Simulation summary

[vdW-DF-cx] tin diselenide (SnSe2) [R3m], at 0.5 GPa: DOS near EF (about ±0.2 eV) = 0.408 states/eV per atom, average electron speed at the Fermi level = 6.543 10⁵ m/s